r2SCAN gives Ti₂V₃Ir (space group R3̄m) a mean atomic volume of 14.8 Å³ per atom.
r2SCAN gives Nb_{Cu} in stannite Cu₂HgSiTe₄ (substituted fraction x = 1/8) (remark: doubtful: the moment doesn't fit the electron count, so bands are partly filled on this k-mesh) a calculated energy gap between occupied and unoccupied states of 0.000 eV.
HSE06 predicts that a (110)-oriented Nb₄VC₅ surface (space group C2/m) (11.8 Å thin film) has a DOS near EF (about ±0.2 eV) of 0.243 states/eV per atom.
r2SCAN gives Si_{Ge} (5-fold site) in LaNiGe₃ (space group I4mm) (substituted fraction x = 1/15) a unit-cell parameter a of 4.397 Å, a cell parameter along the c axis of 9.653 Å, a mean nearest-neighbor distance dNN of the dopant site of 2.281 Å and a volume change per atom of -0.701 %.